Simulation summary

| compound | symmetry | functional | result |
|---|---|---|---|
| CoZn8 | I4/mmm | r2SCAN | average Bader volume of Co 13.2 Å^3; average Bader volume of Zn 13.4 Å^3 |
| Y2NICl2 | C2/m | r²SCAN+rVV10 | average Bader volume of Y 14.5 Å^3; average Bader volume of N 18.1 Å^3; average Bader volume of I 44.1 Å^3; average Bader volume of Cl 29.8 Å^3 |
| TaVO4 | C2/m | r²SCAN+U | average Bader volume of Ta 9.6 Å^3; average Bader volume of V 8.1 Å^3; average Bader volume of O 14.5 Å^3 |
| YRh2Ga | P4/mmm | r2SCAN | average Bader volume of Y 12.6 Å^3; average Bader volume of Rh 19.2 Å^3; average Bader volume of Ga 14.6 Å^3 |
| CuBS2 | P21 | r2SCAN | average Bader volume of Cu 13.0 Å^3; average Bader volume of B 4.3 Å^3; average Bader volume of S 22.9 Å^3 |
| CsMnP | P4/nmm | r²SCAN+rVV10 | average Bader volume of Cs 35.9 Å^3; average Bader volume of Mn 13.5 Å^3; average Bader volume of P 29.5 Å^3 |
| Y8NiZn2 | C2/m | r2SCAN | average Bader volume of Y 22.4 Å^3; average Bader volume of Ni 38.7 Å^3; average Bader volume of Zn 37.3 Å^3 |
| La4Al13 | C2/m | r2SCAN | average Bader volume of La 24.3 Å^3; average Bader volume of Al 21.4 Å^3 |